Task: estimate the r²SCAN result for Pt5InAs (space group P4/mmm, no. 123).
Answer: energy of formation -0.40 eV/atom

Task: estimate the r²SCAN+D3(BJ) result for Mg4SO3 (space group Amm2, no. 38).
Answer: energy of formation -2.45 eV/atom

Q: What does vdW-DF2 give for NaBaYWO6 (space group F-43m, no. 216)?
A: The energy of formation is -3.09 eV/atom.

Q: What does rVV10 give for CuAgBr2Cl2 (space group C2) (remark: not the ground state)?
A: The energy of formation is -0.57 eV/atom.

Task: estimate the GGA-PBEsol result for Rh4Ni (space group Immm, no. 71).
Answer: energy of formation 0.03 eV/atom

Q: What does SevenNet-0 (machine-learned potential) give for HfV3Ga2N2 (space group P3m1, no. 156)?
A: The energy of formation is -0.84 eV/atom.

Q: What does PET-OMat-S (machine-learned potential) give for TiTa2Sb (space group Ama2, no. 40)?
A: The energy of formation is -0.20 eV/atom.

Task: estimate the r²SCAN result for TaVIr6Al4 (space group I4/mmm, no. 139).
Answer: energy of formation -0.92 eV/atom